First-principles data

At the r2SCAN+rVV10 level, the reaction N-H* + TiF4 → N-TiF3* + HF (first ligand exchange) on TiN(111) with a full monolayer of NH in the next-layer N positions (surface supercell of 0.93 nm²) shows a Ti–N distance for the bond formed in the reaction, in the product of 1.81 Å.